{"compound": "Ba2IrS6Sr2", "space_group": "No. 155", "method": "AM05", "Ba4IrS6–Sr4IrS6 mixing energy (R-3c endmembers as reference) [meV per atom]": 16.67}